First-principles data

At the PET-OMat-S+D3(BJ) (machine-learned potential) level, Li2ClI in I-42d shows a mean atomic volume of 24.7 Å3/atom.
At the HSE06 level, RbKCaSnO4 in P2/m ((001) biaxial strain, ε = -1.5%) shows a calculated band gap Eg of 3.91 eV.